Simulation summary

optB88-vdW//r2SCAN+rVV10 predicts that the reaction SnCl4 → SnCl3* + Cl* (opening one of the surface's Si-Si bonds) on Si(100)-(2×1), with one H on each dimer atom (1.18 nm² cell) (remark: r2SCAN+rVV10 missed its lab check on barriers; other bonds change too) has a barrier height measured from the adsorbed state of 1.15 eV and a saddle-point energy relative to the isolated reactants of 0.64 eV. r2SCAN+rVV10 gives the reaction N-Ti(NMe2)3* + NH3 → N-Ti(NH2)(NMe2)2* + HNMe2 (co-reactant's ligand exchange; following N-H* + Ti(NMe2)4 → N-Ti(NMe2)3* + HNMe2; the grafted Ti is bonded to one NH of the surface) on β-phase Si$_3$N$_4$(0001) with surface group densities of 6.0 nm⁻² (NH$_2$) and 6.0 nm⁻² (NH) (1.50 nm² cell) (remark: this method missed its lab check on barriers) a ΔE‡ (from the adsorbed state) of 0.85 eV, an energy of the transition state above the separated reactants of 0.42 eV and an E$_a$,rev (from adsorbed products) of 0.23 eV.